Simulation summary

| compound | symmetry | system | functional | lattice thermal conductivity within one 100 nm grain (a) [W/(m K)] | lattice thermal conductivity within one 100 nm grain (b) [W/(m K)] | lattice thermal conductivity within one 100 nm grain (c) [W/(m K)] |
|---|---|---|---|---|---|---|
| AcHICl | R3m | at 300 K | r²SCAN+rVV10 | 3.8 | 3.8 | 0.45 |